Computed values

crystal, theory, shortest Mo–Si bond length between adsorbate and surface [Å], shortest bond from adsorbate Mo to surface Mo [Å], shortest Cl–Si bond length between adsorbate and surface [Å], Mo–Cl bond length in the adsorbate [Å]
MoCl2 on tetragonal MoSi2(112) with Si termination, rev-vdW-DF2, 2.48, 3.21, 2.27, 2.58